MACE-MPA-0 (machine-learned potential) predicts that CoNi3SiGe3 (Pm) (remark: without LO-TO splitting) has a highest-frequency Γ mode without LO–TO splitting of 338 cm⁻¹.
MACE-MPA-0+D3(BJ) (machine-learned potential) predicts that HfGeSi4O12 (C2) (remark: without LO-TO splitting) has a highest-frequency Γ mode without LO–TO splitting of 1106 cm⁻¹.